Relaxed structures from a DFT study of Cu on Ga's site at the perfect basal screw dislocation in GaN (P63mc)

They can include metastable forms and reference structures, such as a clean host or a free molecule. Learned potentials proposed many of the starting structures, and made any amorphous part.

The defect in the dipole's cell (CuGa287N288, net moment 2 μB), relaxed in r2SCAN:
576
Lattice="16.6421 -15.5336 1.5917 16.5744 15.5336 -1.592 0 0 12.7345" pbc="T T T"
N 23.262 7.444 -0.687
Ga 10.367 8.082 -0.624
N 12.207 7.447 -0.472
Ga 21.425 8.094 -0.518
N 21.435 10.046 -0.497
Ga 12.216 10.668 -0.489
N 21.425 4.878 -0.404
Ga 12.22 5.495 -0.411
N 17.739 7.455 -0.407
N 15.918 10.089 -0.447
Ga 17.746 10.692 -0.412
N 15.899 4.848 -0.298
Ga 17.72 5.51 -0.313
Cu 15.87 8.131 -0.349
N 17.744 12.644 -0.328
Ga 15.898 13.264 -0.308
N 12.202 2.256 -0.183
Ga 21.4 2.927 -0.244
N 17.723 2.269 -0.132
Ga 15.89 2.903 -0.138
N 15.928 -0.321 0.14
Ga 17.757 0.324 0.115
N 21.446 -0.32 0.204
Ga 12.24 0.312 0.182
N 3.861 2.277 0.208
Ga 29.743 2.912 0.193
N 17.769 -2.904 0.325
Ga 15.93 -2.271 0.301
Ga 23.252 0.35 0.276
N 25.999 2.248 0.349
N 12.245 -2.921 0.391
Ga 21.463 -2.271 0.42
N 10.428 -0.327 0.379
Ga 10.412 -2.271 0.533
N 23.299 -2.893 0.629
Ga 7.61 2.903 0.563
N 7.613 4.853 0.612
Ga 26.049 5.489 0.628
N 10.403 -5.5 0.653
Ga 23.31 -4.848 0.655
N 27.016 -5.5 0.939
Ga 6.7 -4.848 0.937
Ga 24.198 8.085 0.882
N 6.691 -2.893 0.964
Ga 24.216 2.903 1.032
N 24.218 4.853 0.983
Ga 9.444 5.488 0.967
N 9.431 7.441 0.953
Ga 27.022 -2.269 1.059
N 20.487 7.463 1.087
Ga 13.147 8.073 1.123
N 13.146 10.025 1.104
Ga 20.503 10.682 1.11
N 28.856 -2.919 1.2
Ga 4.855 -2.269 1.173
N 27.037 -0.325 1.214
N 9.393 2.246 1.246
N 13.136 4.841 1.204
Ga 20.493 5.512 1.188
N 14.961 7.392 1.231
Ga 18.644 8.105 1.184
N 18.662 10.051 1.179
Ga 14.985 10.662 1.172
Ga 6.645 0.351 1.317
N 18.658 4.87 1.278
Ga 14.974 5.477 1.287
N 14.978 12.619 1.269
Ga 18.661 13.272 1.274
N 4.838 -0.318 1.389
Ga 28.848 0.317 1.411
N 20.467 2.274 1.388
Ga 13.131 2.9 1.403
Ga 18.643 2.918 1.438
N 32.537 -0.318 1.452
Ga 1.148 0.329 1.478
N 14.966 2.262 1.469
N 15.001 -13.262 1.722
N 18.686 -0.319 1.732
Ga 14.999 0.316 1.715
Ga 20.509 0.338 1.747
Ga 18.68 -12.611 1.751
N 13.174 -0.327 1.791
N 28.811 2.262 1.776
Ga 4.795 2.927 1.84
N 18.698 -10.66 1.911
Ga 15.015 -10.031 1.92
N 15.008 -2.911 1.908
Ga 18.693 -2.269 1.909
Ga 26.985 2.907 1.943
N 13.179 -10.674 1.986
Ga 20.535 -10.02 1.999
N 15.008 -8.081 1.992
Ga 18.695 -7.439 2.008
N 18.699 -5.489 2
Ga 15.009 -4.86 1.994
N 20.531 -2.903 2.012
Ga 13.17 -2.275 1.956
N 24.295 -0.313 2.02
Ga 9.445 0.317 1.962
N 6.59 2.243 2.026
N 20.535 -8.072 2.095
Ga 13.167 -7.448 2.061
N 13.171 -5.5 2.076
Ga 20.54 -4.855 2.072
N 9.461 -8.091 2.233
N 9.463 -2.908 2.167
Ga 24.249 -2.257 2.231
N 26.994 4.85 2.179
Ga 6.664 5.49 2.194
Ga 24.237 -7.449 2.302
N 24.244 -5.494 2.269
Ga 9.471 -4.858 2.258
N 7.633 -5.494 2.507
Ga 26.083 -4.858 2.517
Ga 7.64 -2.257 2.545
N 23.262 7.443 2.495
N 26.072 -2.907 2.609
N 10.386 4.848 2.601
Ga 23.267 5.489 2.584
Ga 10.367 8.082 2.557
N 12.205 7.446 2.712
Ga 21.425 8.093 2.667
N 21.434 10.044 2.686
Ga 12.217 10.663 2.69
N 3.924 -2.9 2.764
Ga 29.782 -2.275 2.817
N 7.687 -0.313 2.757
Ga 26.053 0.318 2.815
N 23.196 2.242 2.753
Ga 10.377 2.905 2.837
N 21.425 4.877 2.778
Ga 12.219 5.495 2.77
N 17.737 7.454 2.782
Ga 15.896 8.077 2.782
N 15.9 10.031 2.77
Ga 17.736 10.68 2.78
Ga 21.4 2.926 2.939
N 15.908 4.846 2.887
Ga 17.738 5.503 2.866
N 17.736 12.631 2.857
Ga 15.897 13.264 2.878
N 2.078 -0.312 3.045
N 29.785 -0.325 2.986
Ga 3.902 0.341 3.03
N 12.202 2.257 3.006
Ga 15.893 2.903 3.048
Ga 31.609 0.321 3.061
N 17.725 2.268 3.052
N 17.757 -13.258 3.32
Ga 15.925 -12.618 3.329
N 15.928 -0.321 3.325
Ga 17.757 0.323 3.299
N 21.446 -0.32 3.388
Ga 12.239 0.313 3.368
N 3.861 2.276 3.391
Ga 29.743 2.912 3.377
N 15.938 -10.669 3.498
Ga 17.774 -10.025 3.509
N 17.769 -2.904 3.509
Ga 15.93 -2.271 3.485
Ga 23.252 0.35 3.46
N 25.999 2.247 3.533
N 21.464 -10.656 3.592
Ga 12.252 -10.035 3.602
N 17.771 -8.075 3.593
Ga 15.931 -7.443 3.584
N 15.934 -5.493 3.588
Ga 17.773 -4.855 3.583
N 12.245 -2.92 3.575
Ga 21.463 -2.272 3.603
N 10.428 -0.327 3.563
N 12.238 -8.085 3.659
Ga 21.466 -7.442 3.702
N 21.471 -5.489 3.681
Ga 12.243 -4.867 3.673
Ga 10.412 -2.271 3.717
Ga 7.61 2.904 3.747
Ga 10.397 -7.452 3.811
N 10.403 -5.5 3.837
Ga 23.311 -4.849 3.839
N 23.3 -2.894 3.812
N 7.613 4.853 3.796
Ga 26.049 5.489 3.812
N 23.303 -8.09 3.873
N 27.016 -5.5 4.121
Ga 6.699 -4.849 4.12
N 6.691 -2.894 4.147
N 9.432 7.443 4.137
Ga 24.198 8.085 4.066
Ga 27.024 -2.271 4.242
Ga 24.216 2.903 4.216
N 24.218 4.853 4.166
Ga 9.444 5.489 4.151
N 20.498 7.461 4.274
Ga 13.137 8.082 4.309
N 13.139 10.031 4.29
Ga 20.503 10.68 4.294
N 28.857 -2.922 4.382
Ga 4.855 -2.27 4.356
N 27.038 -0.326 4.397
N 9.392 2.247 4.431
N 13.147 4.856 4.387
Ga 20.499 5.512 4.373
N 14.976 7.449 4.387
Ga 18.659 8.095 4.363
N 18.663 10.046 4.365
Ga 14.977 10.671 4.364
Ga 6.645 0.351 4.501
N 18.664 4.87 4.464
Ga 14.982 5.498 4.457
N 14.976 12.622 4.454
Ga 18.659 13.269 4.457
N 4.838 -0.319 4.572
N 32.537 -0.319 4.636
Ga 28.849 0.316 4.593
N 20.468 2.274 4.572
Ga 13.135 2.909 4.586
Ga 18.645 2.92 4.621
Ga 1.148 0.329 4.662
N 14.967 2.265 4.654
N 15.001 -13.263 4.906
Ga 18.679 -12.611 4.934
N 18.686 -0.317 4.917
Ga 14.999 0.318 4.899
Ga 20.51 0.338 4.931
N 13.175 -0.326 4.975
N 28.811 2.261 4.959
Ga 4.795 2.927 5.024
N 18.698 -10.661 5.095
Ga 15.015 -10.031 5.103
N 15.008 -2.911 5.093
Ga 13.17 -2.274 5.14
Ga 18.693 -2.267 5.093
Ga 9.445 0.318 5.146
Ga 26.985 2.906 5.127
N 13.18 -10.675 5.17
Ga 20.535 -10.02 5.182
N 15.008 -8.081 5.176
Ga 13.167 -7.448 5.244
Ga 18.695 -7.439 5.192
N 18.699 -5.488 5.183
Ga 15.009 -4.86 5.178
N 20.531 -2.902 5.196
N 24.295 -0.312 5.204
N 6.59 2.242 5.21
N 20.535 -8.072 5.279
N 13.171 -5.5 5.259
Ga 20.54 -4.855 5.256
N 9.461 -8.092 5.416
Ga 9.471 -4.858 5.441
N 9.463 -2.908 5.35
Ga 24.25 -2.257 5.414
N 26.994 4.85 5.363
Ga 6.664 5.49 5.378
Ga 24.237 -7.448 5.486
N 24.245 -5.493 5.452
N 7.632 -5.494 5.69
Ga 26.083 -4.858 5.7
Ga 7.641 -2.257 5.729
N 23.267 7.443 5.68
Ga 10.368 8.083 5.742
N 26.073 -2.907 5.792
N 10.389 4.85 5.784
Ga 23.27 5.489 5.769
N 3.922 -2.901 5.947
N 7.687 -0.313 5.94
N 23.197 2.242 5.937
N 12.208 7.449 5.897
Ga 21.43 8.093 5.851
N 21.435 10.045 5.869
Ga 12.212 10.668 5.876
Ga 29.78 -2.274 6
Ga 26.054 0.318 5.998
Ga 10.379 2.907 6.02
N 21.428 4.877 5.964
Ga 12.221 5.499 5.955
Ga 17.739 5.508 6.049
N 17.738 7.458 5.963
Ga 15.9 8.093 5.974
N 15.901 10.042 5.957
Ga 17.739 10.682 5.965
N 17.735 12.633 6.04
Ga 21.401 2.926 6.123
N 15.904 4.864 6.065
Ga 15.896 13.267 6.062
N 2.078 -0.315 6.228
N 29.784 -0.325 6.17
Ga 3.902 0.34 6.213
Ga 31.608 0.322 6.245
N 12.205 2.262 6.189
N 17.723 2.274 6.236
Ga 15.892 2.915 6.229
N 17.757 -13.258 6.504
Ga 15.925 -12.618 6.512
N 15.928 -0.319 6.508
Ga 17.756 0.328 6.483
N 21.446 -0.319 6.572
Ga 12.24 0.316 6.551
Ga 23.253 0.35 6.644
N 3.86 2.276 6.575
Ga 29.743 2.912 6.56
N 15.938 -10.669 6.682
Ga 17.774 -10.025 6.692
N 17.769 -2.903 6.693
Ga 15.93 -2.269 6.669
N 10.429 -0.325 6.747
N 25.999 2.248 6.717
N 21.464 -10.656 6.776
Ga 12.252 -10.035 6.785
N 12.238 -8.084 6.843
N 17.771 -8.075 6.777
Ga 15.931 -7.443 6.768
N 15.934 -5.493 6.771
Ga 17.773 -4.854 6.766
N 12.245 -2.919 6.759
Ga 21.463 -2.271 6.787
Ga 21.467 -7.442 6.886
N 21.471 -5.489 6.864
Ga 12.243 -4.866 6.857
Ga 10.413 -2.269 6.901
Ga 7.61 2.904 6.93
Ga 10.397 -7.452 6.995
N 10.403 -5.5 7.02
Ga 23.311 -4.848 7.022
N 23.3 -2.893 6.996
N 7.615 4.854 6.98
Ga 26.05 5.49 6.996
N 23.304 -8.09 7.057
N 27.014 -5.499 7.306
Ga 6.7 -4.848 7.304
N 6.691 -2.893 7.331
Ga 9.446 5.49 7.335
N 9.434 7.443 7.321
Ga 24.2 8.085 7.251
Ga 27.022 -2.269 7.425
Ga 24.216 2.903 7.4
N 24.219 4.853 7.351
Ga 4.855 -2.269 7.539
N 20.5 7.462 7.458
Ga 13.138 8.088 7.495
Ga 18.662 8.099 7.545
N 13.139 10.037 7.474
N 18.665 10.049 7.548
Ga 14.976 10.679 7.548
Ga 20.505 10.682 7.477
N 28.855 -2.919 7.566
N 27.037 -0.325 7.581
N 9.393 2.249 7.614
N 13.148 4.861 7.572
N 18.662 4.873 7.648
Ga 14.983 5.506 7.644
Ga 20.499 5.514 7.557
N 14.978 7.457 7.57
N 14.975 12.629 7.637
Ga 18.66 13.271 7.639
Ga 6.645 0.351 7.684
N 4.839 -0.318 7.755
N 32.537 -0.317 7.819
Ga 1.148 0.33 7.845
Ga 28.848 0.317 7.776
N 14.969 2.272 7.836
N 20.467 2.275 7.755
Ga 13.136 2.913 7.77
Ga 18.644 2.923 7.806
N 15.001 -13.263 8.089
Ga 18.679 -12.611 8.118
N 18.685 -0.315 8.1
Ga 15 0.322 8.083
Ga 20.51 0.34 8.115
N 28.811 2.262 8.142
N 13.176 -0.323 8.158
Ga 4.795 2.927 8.207
N 18.698 -10.66 8.278
Ga 15.015 -10.031 8.287
N 15.008 -2.91 8.276
Ga 13.17 -2.273 8.324
Ga 18.693 -2.266 8.277
Ga 9.446 0.319 8.329
Ga 26.985 2.907 8.31
N 13.18 -10.674 8.353
Ga 20.535 -10.02 8.366
N 15.008 -8.081 8.359
Ga 13.167 -7.448 8.427
Ga 18.695 -7.438 8.375
N 13.171 -5.5 8.442
N 18.699 -5.488 8.367
Ga 15.009 -4.86 8.361
Ga 20.539 -4.854 8.44
N 20.531 -2.901 8.379
N 24.295 -0.312 8.387
N 6.59 2.243 8.393
N 20.535 -8.072 8.462
N 9.463 -2.907 8.534
N 26.995 4.851 8.547
N 9.462 -8.091 8.601
N 24.244 -5.493 8.636
Ga 9.472 -4.857 8.625
Ga 24.249 -2.256 8.598
Ga 6.664 5.49 8.561
Ga 24.238 -7.448 8.67
N 7.634 -5.494 8.874
Ga 26.082 -4.857 8.885
Ga 7.641 -2.256 8.912
N 23.265 7.444 8.865
Ga 10.368 8.084 8.928
N 26.072 -2.906 8.976
N 10.392 4.852 8.968
Ga 23.268 5.49 8.953
Ga 21.428 8.094 9.035
N 3.923 -2.9 9.13
N 7.688 -0.312 9.124
N 23.196 2.243 9.121
N 21.425 4.879 9.149
Ga 12.224 5.501 9.142
N 12.213 7.452 9.084
N 17.738 7.463 9.142
N 21.437 10.046 9.052
N 15.904 10.051 9.134
Ga 12.211 10.671 9.06
Ga 17.741 10.689 9.147
Ga 29.779 -2.27 9.184
Ga 26.053 0.319 9.182
Ga 10.379 2.908 9.204
Ga 17.738 5.513 9.233
Ga 15.906 8.107 9.163
N 17.736 12.638 9.223
Ga 15.897 13.275 9.243
Ga 21.4 2.928 9.308
N 15.902 4.871 9.253
N 2.079 -0.312 9.41
N 29.783 -0.321 9.353
Ga 3.902 0.342 9.396
Ga 31.608 0.325 9.428
N 12.205 2.263 9.372
N 17.722 2.277 9.42
Ga 15.89 2.918 9.414
N 17.757 -13.257 9.687
Ga 15.925 -12.617 9.696
N 15.929 -0.32 9.69
Ga 12.241 0.317 9.735
Ga 17.756 0.329 9.667
Ga 29.742 2.913 9.744
N 21.446 -0.319 9.756
Ga 23.252 0.351 9.827
N 3.86 2.277 9.758
N 15.938 -10.668 9.865
Ga 17.774 -10.024 9.876
Ga 17.773 -4.854 9.95
N 12.245 -2.92 9.941
N 17.769 -2.904 9.876
Ga 15.93 -2.269 9.851
N 10.43 -0.325 9.93
N 25.999 2.248 9.9
N 21.464 -10.656 9.959
Ga 12.252 -10.034 9.969
N 12.239 -8.084 10.027
N 17.771 -8.075 9.96
Ga 15.931 -7.443 9.951
N 15.934 -5.493 9.954
N 21.471 -5.489 10.048
Ga 12.243 -4.867 10.04
Ga 21.463 -2.27 9.971
Ga 21.466 -7.441 10.069
Ga 10.413 -2.269 10.084
Ga 7.611 2.904 10.113
N 23.304 -8.09 10.24
Ga 10.397 -7.451 10.179
N 10.403 -5.5 10.204
Ga 23.31 -4.848 10.206
N 23.299 -2.893 10.18
N 7.614 4.853 10.163
Ga 26.049 5.49 10.179
Ga 24.199 8.086 10.434
N 27.014 -5.499 10.49
Ga 6.702 -4.848 10.487
N 6.692 -2.893 10.514
N 24.219 4.854 10.534
Ga 9.445 5.49 10.518
N 9.432 7.443 10.504
Ga 27.021 -2.268 10.609
Ga 24.216 2.904 10.583
N 20.491 7.465 10.643
N 28.853 -2.916 10.749
Ga 4.856 -2.268 10.722
Ga 20.493 5.516 10.742
N 14.979 7.459 10.74
Ga 13.137 8.098 10.687
Ga 18.646 8.107 10.728
N 13.141 10.042 10.656
N 18.67 10.053 10.727
Ga 14.98 10.69 10.723
Ga 20.508 10.683 10.659
N 27.037 -0.323 10.765
N 9.393 2.247 10.796
N 13.152 4.861 10.757
N 18.656 4.876 10.834
Ga 14.99 5.511 10.843
N 14.971 12.641 10.815
Ga 18.662 13.275 10.822
N 4.839 -0.317 10.939
Ga 6.646 0.351 10.867
N 20.466 2.276 10.939
N 32.538 -0.311 11.001
Ga 1.149 0.333 11.028
Ga 28.847 0.319 10.96
N 14.967 2.265 11.017
Ga 13.137 2.912 10.955
Ga 18.642 2.924 10.991
N 15.001 -13.261 11.272
Ga 18.68 -12.61 11.301
N 13.175 -0.327 11.34
N 18.686 -0.317 11.283
Ga 14.999 0.317 11.265
Ga 20.509 0.34 11.298
N 28.811 2.264 11.326
Ga 4.795 2.928 11.39
N 13.18 -10.674 11.537
N 18.698 -10.66 11.462
Ga 15.015 -10.031 11.471
Ga 20.535 -10.02 11.549
N 15.008 -8.081 11.543
Ga 15.009 -4.86 11.545
N 15.009 -2.911 11.459
Ga 13.17 -2.275 11.507
Ga 18.693 -2.267 11.46
Ga 9.445 0.318 11.513
Ga 26.984 2.908 11.494
N 20.535 -8.072 11.646
Ga 13.167 -7.448 11.611
Ga 18.695 -7.439 11.559
N 13.171 -5.5 11.626
N 18.699 -5.488 11.55
Ga 20.539 -4.854 11.623
N 20.531 -2.902 11.563
N 24.295 -0.312 11.571
N 6.59 2.243 11.576
N 9.463 -2.907 11.717
N 26.995 4.851 11.731
Ga 6.664 5.49 11.744
N 9.462 -8.091 11.785
N 24.244 -5.493 11.82
Ga 9.472 -4.858 11.809
Ga 24.249 -2.256 11.782
Ga 24.237 -7.448 11.853
N 7.633 -5.493 12.058
Ga 26.082 -4.857 12.069
Ga 7.641 -2.256 12.096
Ga 23.267 5.49 12.136
N 26.072 -2.906 12.16
N 10.388 4.848 12.15
N 3.925 -2.898 12.313
N 7.687 -0.312 12.307
N 23.196 2.243 12.304
Ga 29.776 -2.267 12.368
Ga 26.053 0.319 12.366
Ga 10.378 2.905 12.386
N 29.782 -0.319 12.537
N 2.079 -0.309 12.593
Ga 3.903 0.343 12.58
Ga 31.608 0.322 12.613
N 17.757 -13.255 12.871
Ga 15.925 -12.617 12.88
N 15.938 -10.668 13.049
N 21.464 -10.656 13.143
Ga 17.774 -10.025 13.06
N 17.772 -8.075 13.144
Ga 15.931 -7.443 13.135
N 15.934 -5.493 13.138
Ga 17.773 -4.855 13.133
Ga 12.252 -10.034 13.153
N 12.238 -8.084 13.21
N 21.471 -5.489 13.231
Ga 12.243 -4.867 13.224
Ga 21.466 -7.442 13.253
N 23.303 -8.09 13.423
Ga 10.397 -7.452 13.362
